Mn2Co4AlSi [R-3m, rhombohedral] by GGA-PBEsol → theoretical bandgap energy 0.00 eV
Cs2PdF3I [Amm2, orthorhombic] by HSE → theoretical bandgap energy 2.58 eV
KMnAs [P4/nmm, tetragonal], fixed BaMnAs cell by DFT-LDA → theoretical bandgap energy 0.00 eV
2H-WS2 [P63/mmc] by GFN1-xTB (tight binding) (remark: doubtful: it relaxed to a cell whose proportions differ from the given one's by over 8%) → theoretical bandgap energy 1.84 eV [measured: band gap = 1.3 eV (2H, indirect)]
Nb3WAl2B2 [P3m1, trigonal] by HISS → theoretical bandgap energy 0.00 eV
ordered Hf0.5Zr0.5Ta2MoC3 [Pm, monoclinic], (010) plane strained biaxially by +0.75% by r2SCAN+SOC → theoretical bandgap energy 0.00 eV
Lu4SbSe3 [I4/mmm, tetragonal] by HSEsol → theoretical bandgap energy 0.00 eV
C6H28N6S6Ge2 [P-1, triclinic] by HSE → theoretical bandgap energy 3.78 eV
CaLaIrPt [Amm2, orthorhombic] by TM → theoretical bandgap energy 0.00 eV
ordered Sr0.5Ca0.5SO4 [R-3, rhombohedral] by DFT-LDA → theoretical bandgap energy 5.98 eV
Zr2Te [Cmcm, orthorhombic], (010) plane strained biaxially by +1.5% by HSEsol+SOC → theoretical bandgap energy 0.00 eV
MgScAlTe4 [I-4, tetragonal] by MS2 → theoretical bandgap energy 1.64 eV